Relaxed structures from a DFT study of a free-standing (11-20) film of 10 cation layers cut from wurtzite (P63mc) GaN; with 1 NH3 taken up on each face per 29 Å² cell

They can include metastable forms, forms that only their symmetry keeps from distorting, and reference structures, such as a clean host or a free molecule. Many lattices were held, and may come from another functional. Learned potentials proposed many of the starting structures, and made any amorphous part.

A film (20 Ga, 6 H and 22 N atoms), relaxed in r2SCAN+rVV10:
48
Lattice="5.1883 0 0 0 5.516 0 0 0 33.1" pbc="T T F"
H 1.949 4.309 6.992
N 1.72 4.649 7.92
H 1.947 0.126 7.958
H 4.991 4.127 8.654
Ga 2.541 3.702 9.329
N 1.96 1.889 9.433
N 4.501 3.675 9.445
Ga 0.154 1.985 9.663
Ga 2.582 0.942 10.959
N 4.536 0.931 11.014
Ga 0.023 4.635 11.026
N 1.962 4.621 10.999
N 1.964 1.844 12.609
Ga 0.015 1.852 12.637
Ga 2.594 3.687 12.577
N 4.554 3.686 12.592
Ga 2.6 0.919 14.189
N 4.555 0.917 14.199
Ga 0.013 4.596 14.192
N 1.965 4.596 14.189
Ga 0.014 1.837 15.791
N 1.967 1.835 15.788
Ga 2.605 3.674 15.778
N 4.56 3.674 15.779
Ga 2.608 0.914 17.377
N 4.562 0.915 17.377
Ga 0.015 4.594 17.367
N 1.968 4.591 17.373
Ga 0.017 1.833 18.971
N 1.97 1.832 18.968
Ga 2.606 3.671 18.969
N 4.561 3.67 18.957
Ga 0.019 4.6 20.525
Ga 2.609 0.915 20.564
N 4.568 0.923 20.565
N 1.973 4.586 20.561
N 4.557 3.676 22.148
Ga 0.019 1.849 22.184
N 1.976 1.829 22.159
Ga 2.602 3.666 22.191
Ga 0.147 4.802 23.48
Ga 2.688 0.83 23.7
N 4.567 0.95 23.785
N 1.965 4.575 23.767
H 1.928 2.938 24.918
H 0.784 1.701 24.996
N 1.786 1.935 25.15
H 2.056 1.747 26.108
